DFT results

HSE06 predicts that intermetallic NaBaBi (P6_3/mmc) has a theoretical bandgap energy of 0.00 eV.
r2SCAN predicts that lithium cyanate (R3m) has a density of 1.89 g/cc, an E_hull (compound itself excluded from the hull) of 104 meV atom⁻¹ and a cohesive energy per atom of 5.28 eV atom⁻¹.
r2SCAN gives Tl3CuSn2S6 (thallium copper tin sulfide) (P6_3) a formation energy per atom of -0.46 eV atom⁻¹.
r2SCAN+rVV10 gives sodium tetrachlorogallate (I-42m) a formation energy per atom of -1.67 eV atom⁻¹.
r2SCAN+rVV10 predicts that RhI2Cl (Cmc2_1) has a magnetic moment per atom of 0.00 μB per atom.
PBEsol, for the best-conducting or the mean polarisation gives intermetallic Na3MgPd2Hg4 (P4/mbm) (wavelength: 633, thickness: 10) a lowest plasmon energy for the electric field along the most conductive direction or averaged over directions of 6.44 eV.
r2SCAN predicts that Li2YZn2As2 (lithium yttrium zinc arsenide) (R-3m) has a formation energy per atom of -0.67 eV atom⁻¹.
r2SCAN+rVV10 predicts that ThAsSe (P4/nmm) has a volume per atom of 24.1 Å³/atom.
rev-vdW-DF2 gives Cs4Br3F2 (P-1) a density of 4.37 g/cc, an E_hull (compound itself excluded from the hull) of 113 meV atom⁻¹ and a density of states at the Fermi energy of 0.15 per eV per atom.
a learned potential, harmonic, on a structure that the potential relaxed and DFT didn't gives intermetallic Ca2MgCd3 (P6_3/mmc) a lowest zone-center optical phonon frequency (MLIP, imaginary shown as negative) of 54 cm^-1, a maximum phonon frequency at Γ from a machine-learned interatomic potential (no NAC) of 228 cm^-1, a minimum phonon frequency over cell-doubling q-points with a machine-learned interatomic potential (negative values denote imaginary frequencies) of 35 cm^-1, a MLIP minimum phonon frequency ω_min (negative if imaginary, otherwise 0) of 0 cm^-1, a highest phonon frequency from a machine-learned interatomic potential of 228 cm^-1 and a ⟨ωph⟩ (ML potential) of 117 cm^-1.
r2SCAN+rVV10 predicts that RbSbSe2 (C2/c) has an εs of 14.9.
r2SCAN+rVV10, at 300 K with vibrations predicts that LaTeCl (P4/nmm) has a mean atomic volume at T = 300 K (r²SCAN, lattice vibrations included) of 28.74 Å³/atom.
HSE06 predicts that RbGeF3 (P2_1/m) has a theoretical bandgap energy of 4.62 eV.
HSE06 gives lithium hexafluorozirconate (P-31m) a theoretical bandgap energy of 9.15 eV.
G0W0 from r2SCAN predicts that scheelite-type lithium scandium tetrafluoride (start: r²SCAN) has a minimum direct G0W0 band gap (r2SCAN starting point) of 11.28 eV and a G₀W₀/r²SCAN gap difference Eg(direct) − Eg(fundamental) of 0.04 eV.
r2SCAN with spin-orbit coupling gives CuCdAsSe4 (I-4) a r2SCAN valence-band split-off energy of 0.233 eV, a valence-band-edge spin splitting calculated with r²SCAN of 23 meV, a spin splitting at the bottom of the conduction band with the r2SCAN meta-GGA of 1 meV, an αR (CBM, r2SCAN) of 0.18 eV Å and a uniaxial spin fraction at the CB edge (r2SCAN) of 50 %.
HSE06+D3 gives InTeI (Pca2_1) a magnetic moment per atom of 0.00 μB per atom.
r2SCAN predicts that intermetallic LiPt2Bi3 (R3m) has a formation energy per atom of -0.35 eV atom⁻¹.
r2SCAN+rVV10 gives Ti4Ag7Ga5 (P4/mmm) a current spin polarization P (majority minus minority) of 0.0 %, an rms Fermi velocity of 5.38 10⁵ m/s, a min. plasma freq. over all directions of 3.43 eV, a ρ0λ of 14.2 10⁻¹⁶ Ω m², a product of bulk resistivity and mean free path along the most favourable axis of 11.7 10⁻¹⁶ Ω m² and a product of bulk resistivity and mean free path along the least favourable axis of 24.1 10⁻¹⁶ Ω m².
r2SCAN predicts that Nd2Ti2O5Se2 (Cmmm) has an εs of 59.3.
r2SCAN+rVV10 gives CsHgP (cesium mercury phosphide) (Cmcm) a volume per atom of 36.0 Å³/atom.
r2SCAN predicts that Na6HgCd (Fm-3m) has a volume per atom of 29.0 Å³/atom.
PBEsol gives CaMgCd (P4/nmm) (wavelength: 1000, thickness: 10) a CIE 1976 colour parameter b* of 12, a CIELAB chroma of 12, an α_sol (flat surface) of 25 %, a visible light transmittance of a film 10 nm thick of 45 %, a spectral bandwidth of optical hyperbolicity of 0.00 eV and a difference in reflectivity between polarization directions at a wavelength of 1000 nm of 5 points.
r2SCAN gives Ag2TaNbO6 (silver tantalum niobium oxide) (C2/m) a magnetic moment per atom of 0.00 μB per atom.